formula, space group, theory, mean atomic volume [Å^3/atom]
monoclinic Ba2ZnBi6, "C2/m, #12", r2SCAN+rVV10, 32.5
Co5ZnGa4, P4/mmm, r²SCAN, 11.7